DFT results

oxygen vacancy near the SiO₂/Si(001) interface, 0.0 Å into the Si from interface 1, total charge 0, reaction: among the atoms of Si-Si + HCl, a step that breaks Si-Si and Cl-H and forms Si-H, Si-H and Si-Cl | HSE (remark: one path at one site in one model; a more direct path may be much lower; not checked against measurements) | apparent reaction barrier measured from the isolated neutral site and gaseous HCl: 2.13 eV